First-principles data

At the PBEsol level, CsAgAu<sub>2</sub>Se<sub>2</sub> (C2/m) ((001) plane strained biaxially by -0.8%) shows a hole mass (harmonic mean over directions) of 0.411 m_e, an energy relative to the unstrained cell of 0.254 meV/atom and a mean in-plane stress, positive in tension of -0.168 GPa.
According to PBEsol, HfNbC2 (P4/mmm) has an energy of formation of -0.83 eV per atom.
At the mTASK level, P<sub>2</sub>SSe<sub>2</sub> (C2/m) (at 0.5 gigapascals) shows a theoretical smallest direct gap of 0.847 eV.
According to BLYP, Mg<sub>4</sub>Au<sub>3</sub>In (R-3m) has an energy of formation of -0.54 eV per atom.